First-principles data

(cyclopentadienyl)tris(dimethylamido)hafnium adsorbed on a full inhibitor layer of 1,2,4-triazole (bound by triazole + OH* → C2H2N3* + H2O; 3.4 per nm²) on amorphous SiO₂ with 4.1 OH/nm² (simulation cell cross-section 1.45 nm²) was studied in transition-state theory on optB88-vdW//r²SCAN+rVV10 (remark: not checked against measurements; one patch of a glass that a learned potential made; the slab has a lower form; with estimated vibrations), where its activation energy for molecular desorption from the Arrhenius equation at 250 °C equals 1.03 eV, its log10 of the molecular desorption rate constant in s⁻¹ at 150 °C equals 6.8, its log10 of the molecular desorption rate constant in s⁻¹ at 250 °C equals 9.1 and its log10 of the molecular desorption rate constant in s⁻¹ at 350 °C equals 10.7.